First-principles data

When SiH3(NMe2) adsorbed on bare hexagonal La2O3(0001) (adsorbed without dissociation, 0.83/nm²) is calculated with r2SCAN+rVV10, the closest bonding distance of adsorbate N to surface La is 2.61 Å, the closest bonding distance of adsorbate H to surface La is 2.35 Å, the closest bonding distance of adsorbate Si to surface O is 1.70 Å, the largest adsorption-induced change in Si-N bond length is 0.175 Å and the largest adsorption-induced change in Si-H bond length is 0.133 Å.